Computed values

formula	space group	case	method	remark	result
orthorhombic Pb8Mg2Te5SSe4	Amm2	-	WC	doubtful: it includes the strain energy of another functional's geometry	formation energy -0.55 eV/atom
triclinic Ru3Ir2Cu2Al3	P-1	neutral Ir-site vacancy, 30 atoms per supercell	r2SCAN+SOC	-	density of states N(E) averaged over approximately E_F ± 0.4 eV 0.838 states/eV per atom